Simulation summary

| Formula | System | Functional | Zero-point energy change on adsorption [eV] | Net Bader charge on the adsorbate [e] | Work function change on adsorption (one adsorbate per 1.78 nm²) [eV] |
|---|---|---|---|---|---|
| Rh(acac)(cod) adsorbed on Rh(211) | acac: acetylacetonate, cod: 1,5-cyclooctadiene | rev-vdW-DF2 | -0.16 | -0.49 | -0.89 |